Computed values

- reaction Mo((CH3)3CN)2(N(CH3)2)2* + H* → Mo((CH3)3CN)2(N(CH3)2)* + HN(CH3)2* on Mo(110): harmonic transition-state theory on rev-vdW-DF2 (remark: this method missed its lab check on barriers; only an estimate, as no saddle converged) base-10 logarithm of the per-site forward rate constant in s⁻¹ at 200 °C and unit coverages -4.2, base-10 logarithm of the per-site forward rate constant in s⁻¹ at 300 °C and unit coverages -1.1, base-10 logarithm of the per-site forward rate constant in s⁻¹ at 400 °C and unit coverages 1.1, common logarithm of the rate constant of the back reaction in s⁻¹ per site, at 300 °C and unit coverages -3.8
- H-transfer step from adsorbed CCHCCHCH(C)O to the Ru(101̄5) surface, CCHCCHCH(C)O* → CCHCCCH(C)O* + H*: harmonic transition-state theory on r²SCAN+rVV10//rev-vdW-DF2 (remark: the same calculation in rev-vdW-DF2 missed its lab check on barriers) log₁₀ of the forward rate constant kf (s⁻¹) at 200 °C 6.1, log₁₀ of the forward rate constant kf (s⁻¹) at 300 °C 7.5, log₁₀ of the forward rate constant kf (s⁻¹) at 400 °C 8.5, common logarithm of the rate constant of the back reaction in s⁻¹ per site, at 300 °C and unit coverages 5.2